Crystal & Space group & Functional & Conduction-band effective mass [m_e] \\
\hline
Ta$_3$O$_6$N & No. 8 & r²SCAN+rVV10, without spin-orbit coupling, over all directions & 0.87 \\
PtZnNa$_2$O$_4$ & No. 10 & r²SCAN & 0.86 \\